Computed values

We ran r²SCAN on an In atom (bonded to 5 O; 3.02 Å from the defect) at an O vacancy holding one H (charge +1; as H on metal; the missing O was bonded to 3 In; nearest metals In at 2.2 Å, In at 2.2 Å, In at 3.0 Å, Zn at 3.2 Å and In at 3.7 Å) in amorphous InGaZnO4 with a low mass density of 4.75 g cm⁻³ (remark: such values missed their lab check, which had only other elements; a learned potential made the glass) and found that its ¹¹⁵In quadrupole coupling C_Q (eQV_zz/h) is 379 MHz and its asymmetry parameter η of the electric field gradient tensor is 0.13.